{"formula": "W2NbCrN4", "sg": "P3m1", "case": "+2% biaxial strain in the (0001) plane", "xc": "PBEsol", "density of states N(E) averaged over approximately EF ± 0.4 eV [states/eV per atom]": 0.506, "E_strained − E_unstrained [meV per atom]": 17.38, "average in-plane normal stress (+ tensile, − compressive) [GPa]": 13.82}